Within r²SCAN, an O atom (bonded to 3 Ga; 2.38 Å from the defect) at an O vacancy (charge 0; the missing O was bonded to 3 Ga and 1 Zn; nearest metals Ga at 1.4 Å, Ga at 1.8 Å, Ga at 2.4 Å, Zn at 2.5 Å and Ga at 3.7 Å) in amorphous multicomponent oxide with In, Ga and Zn cations in a mole ratio of 1:4:1 (remark: such values missed their lab check; a learned potential made the glass) is found to have a ¹⁷O C_Q of -6.01 MHz and an EFG tensor asymmetry of 0.79. An O atom (bonded to 1 In, 1 Ga and 2 Zn at 1.86 to 2.32 Å) in amorphous multicomponent oxide with In, Ga and Zn cations in a mole ratio of 1:1:2 (melt-quench model no. 7, without defects) was studied in r2SCAN with semicore states (remark: such values missed their lab check; a learned potential made the glass), where its ¹⁷O C_Q equals -2.15 MHz. Within r²SCAN, an O atom (bonded to 4 Zn; 3.15 Å from the defect) at interstitial H (charge +1; as a hydroxyl; nearest metals Ga at 2.3 Å, Zn at 2.6 Å, Zn at 2.6 Å, Ga at 3.1 Å and Zn at 3.1 Å) in amorphous Ga-Zn oxide (Ga:Zn = 2:1) (remark: such values missed their lab check; a learned potential made the glass; the sign means little, as η is near 1) is found to have a ¹⁷O C_Q of 1.91 MHz and an EFG tensor asymmetry of 0.97. An O atom (bonded to 2 Ga and 1 Zn; 3.96 Å from the defect) at an O vacancy (charge 0; the missing O was bonded to 2 Ga and 1 Zn; nearest metals Ga at 1.6 Å, Ga at 1.6 Å, Zn at 2.3 Å, Ga at 2.9 Å and Ga at 3.2 Å) in amorphous gallium zinc oxide with an atomic Ga:Zn ratio of 5:1 was studied in HSE06 on r2SCAN geometries (remark: such values missed their lab check; a learned potential made the glass), where its ¹⁷O C_Q equals 4.86 MHz. An O atom (bonded to 3 In and 1 Ga; 3.92 Å from the defect) at interstitial H (charge -1; as a hydroxyl; nearest metals Ga at 2.4 Å, In at 2.6 Å, In at 2.7 Å, In at 2.7 Å and In at 3.2 Å) in amorphous multicomponent oxide with In, Ga and Zn cations in a mole ratio of 10:1:1 was studied in LAK on r2SCAN geometries (remark: such values missed their lab check; a learned potential made the glass; metals trap two of the electrons, and in HSE06 such forms are almost never as stable as charge +1; includes a lasting rearrangement of the glass), where its ¹⁷O C_Q equals -2.62 MHz. Within r2SCAN with semicore states, an O atom (bonded to 3 Ga at 1.85 to 1.94 Å) in amorphous In-Ga oxide (In:Ga = 1:5) (defect-free, quenched sample 6) (remark: such values missed their lab check; a learned potential made the glass) is found to have a ¹⁷O C_Q of 6.46 MHz. An O atom (bonded to 1 Ga and 3 Zn; 2.88 Å from the defect) at interstitial H (charge -1; as H on metal; nearest metals Zn at 1.6 Å, Ga at 1.9 Å, Ga at 2.7 Å, Zn at 2.7 Å and Zn at 3.6 Å) in amorphous multicomponent oxide with In, Ga and Zn cations in a mole ratio of 1:3:2 was studied in LAK on r2SCAN geometries (remark: such values missed their lab check; a learned potential made the glass; usually not the lowest form at this charge), where its ¹⁷O C_Q equals 3.17 MHz. Within r²SCAN, an O atom (bonded to 2 In, 1 Ga and 1 Zn; 3.57 Å from the defect) at interstitial H (charge +1; as a hydroxyl; nearest metals Ga at 2.4 Å, Zn at 2.5 Å, In at 2.6 Å, In at 3.1 Å and Zn at 3.1 Å) in non-crystalline InGaZnO$_4$ formed by cooling at 3 kelvin per picosecond (remark: such values missed their lab check; a learned potential made the glass) is found to have a ¹⁷O C_Q of -3.00 MHz and an EFG tensor asymmetry of 0.45. An O atom (bonded to 3 Ga at 1.86 to 2.00 Å) in amorphous In-Ga oxide (In:Ga = 1:2) (defect-free, quenched sample 5) was studied in LAK on r2SCAN geometries (remark: such values missed their lab check; a learned potential made the glass), where its ¹⁷O C_Q equals 3.91 MHz. Within LAK on r2SCAN geometries, an O atom (bonded to 4 In; 3.12 Å from the defect) at an O vacancy with one H 3.2 Å away (charge -1; as H on metal; the missing O was bonded to 1 In and 2 Ga; the metals nearest to the vacant site are In at 1.7 Å, Ga at 1.7 Å, Ga at 2.2 Å, Ga at 2.6 Å and Ga at 3.5 Å) in amorphous indium gallium oxide with an atomic In:Ga ratio of 1:1 (remark: such values missed their lab check; a learned potential made the glass; metals trap two of the electrons, and in HSE06 such forms are almost never as stable as charge +1; includes a lasting rearrangement of the glass; the sign means little, as η is near 1) is found to have a ¹⁷O C_Q of 1.02 MHz. An O atom (bonded to 4 Zn at 1.95 to 2.05 Å) in amorphous multicomponent oxide with In, Ga and Zn cations in a mole ratio of 2:1:3 (melt-quench model no. 7, without defects) was studied in r2SCAN with semicore states (remark: such values missed their lab check; a learned potential made the glass), where its ¹⁷O C_Q equals 2.04 MHz. An O atom (bonded to 4 Ga; 3.50 Å from the defect) at an O vacancy (charge +2; the missing O was bonded to 3 Ga; nearest metals Ga at 2.4 Å, Ga at 2.5 Å, Ga at 2.7 Å, Ga at 3.1 Å and Ga at 3.7 Å) in a-Ga$_2$O$_3$ was studied in LAK on r2SCAN geometries (remark: such values missed their lab check; a learned potential made the glass; includes a lasting rearrangement of the glass), where its ¹⁷O C_Q equals 2.10 MHz.